Calculations on an O atom (bonded to 2 Ga and 1 Zn; 3.89 Å from the defect) at interstitial H (charge -1; as H on metal; nearest metals Zn at 1.6 Å, Zn at 1.7 Å, Zn at 3.0 Å, Ga at 3.1 Å and Zn at 3.2 Å) in InGaZnO₄ with an amorphous structure with r2SCAN (remark: not checked against measurements; a learned potential made the glass; usually not the lowest form at this charge; without the cell's charged background, about 0.2 eV higher per unit of positive charge; with the core hole its sign may differ) yield an initial-state contribution to the O 1s binding energy shift from the average over O atoms in the defect-free film of 0.17 eV and an initial-state O 1s core-level binding energy shift relative to the same atom in the defect-free structure of 0.07 eV.